With r2SCAN meta-GGA, we obtain for monoclinic CaFe2O6Sn (C2/c, no. 15) a density of 4.79 g/cm³ and a cohesive energy of 5.25 eV/atom.
With r2SCAN+rVV10, we obtain for Ge3O4F4 (P21/c) a shear modulus of 48 GPa and a Young's modulus of 120 GPa.
Calculations on KScP2O6 (P63/mmc) with r2SCAN meta-GGA yield an electronic permittivity by r2SCAN of 2.97.
With r2SCAN meta-GGA, we obtain for monoclinic GaGeU (Cc, no. 9) a volume of 21.5 Å³ per atom.
Calculations on orthorhombic BaCuFeS3 (C2221, no. 20) with r2SCAN meta-GGA yield a formation energy of -1.19 eV per atom.
With evGW0 from r2SCAN, we obtain for orthorhombic Li2O5Si2 (Ccc2, no. 37) a least direct gap by evGW0 of 9.48 eV.
With r2SCAN meta-GGA, we obtain for LuCoGeH (P4/nmm) a formation energy of -0.62 eV per atom.
Calculations on tetragonal Ir3Si (P4/mmm, no. 123) with r2SCAN meta-GGA yield a formation energy of -0.17 eV per atom. When Ir3Si (I4/mcm) is measured, the formation enthalpy is -36.7 kcal/mol, or -0.398 eV/atom (298 K).
With DFT (PBE), we obtain for tetragonal I8InTl11 (P4, no. 75) a volume of 43.7 Å³ per atom.
Calculations on monoclinic Fe3Ge2NiSi2Y2 (C2, no. 5) with r2SCAN meta-GGA yield a calculated band gap of 0.00 eV.
Calculations on CsAgPd2F6 (Pmn21) with r2SCAN meta-GGA yield a largest atomic moment of 1.26 μB, a magnetisation of 0.00 T and a lead of parallel spins over the best other order of -235 meV per magnetic atom.
With r2SCAN meta-GGA, we obtain for CsOsWO6 (Imma) a magnetic moment of 0.00 μB per atom.
With r2SCAN meta-GGA, we obtain for Lu4PtGa12 (Im-3m) a volume of 17.8 Å³ per atom.
Calculations on trigonal B2F8LiNa (P-3m1, no. 164) with DFT (PBE) yield a volume of 12.3 Å³ per atom.
With DFT (PBE), we obtain for cubic Al3Rh (Pm-3m, no. 221) a volume of 14.5 Å³ per atom.
Calculations on rhombohedral BiCsSe2 (R-3m, no. 166) with HSE06 hybrid DFT yield a calculated band gap of 1.66 eV.